Calculated properties

- Ti-Ta-Zn compound TiTaZn4 [P4/mmm, tetragonal]: WC electronic density of states near the Fermi level (within about 0.2 eV) 0.473 states/eV per atom
- NaBa4AgC2O10 [I-42m, tetragonal], at 12 GPa: MACE-MPA-0 (machine-learned potential) volume per atom 14 Å³/atom
- strontium lanthanum ruthenium oxide (Sr2LaRu3O9) [P-3m1, trigonal]: DFT-HSE06 maximum local spin moment 1.177 Bohr magnetons
- W-Ru-Al compound WRu3Al2 [P4/mmm, tetragonal]: DFT-PBEsol bulk elastic modulus 247 GPa
- BiSbSTeSe [Cm], +1% biaxial strain in the (100) plane: r2SCAN+D3(BJ) softest optical mode frequency at q = 0 (negative if unstable) -30.97 cm^-1
- niobium molybdenum nitride (NbMoN) [P4/nmm, tetragonal]: DFT-PBEsol electronic density of states near the Fermi level (within about 0.2 eV) 0.297 states/eV per atom, isotropic shear modulus μ (Hill approximation) 174.1 GPa, Young's modulus (Voigt–Reuss–Hill average) 440.3 GPa, second-order elastic constant C11 557.9 GPa, second-order elastic constant C12 223.2 GPa, second-order elastic constant C13 173.1 GPa
- Ga2FeAsS3 [Cm, monoclinic]: PBEsol+DMFT (remark: not the ground state) maximum dynamically screened moment of a d shell in the paramagnetic state 3.213 Bohr magnetons, max. d-shell μ_inst 3.328 Bohr magnetons
- Mn-Ni-Ga compound MnNi3Ga2 [P-3m1, trigonal]: AM05 electronic density of states near the Fermi level (within about 0.2 eV) 0.598 states/eV per atom, spin polarization P close to the Fermi level -24.52 %, maximum local spin moment 3.332 Bohr magnetons
- lanthanum zirconium germanide (LaZrGe) [Fmmm, orthorhombic]: r2SCAN+SOC volume per atom 25 Å³/atom
- MgCdZnTe2Se [C2]: PET-OMat-S+D3(BJ) (machine-learned potential) ΔEf -0.6 eV atom⁻¹
- Cs4H4TeSSe2 [Cm, monoclinic]: PET-OMat-S+D3(BJ) (machine-learned potential) volume per atom 33 Å³/atom
- AlGa2PAs2 [I-4m2, tetragonal], +3% uniaxial strain along [100]: DFT-r2SCAN softest optical mode frequency at q = 0 (negative if unstable) 88.94 cm^-1, ε∞ (isotropic average) 9.798, orientationally averaged refractive index in the long-wavelength limit 3.130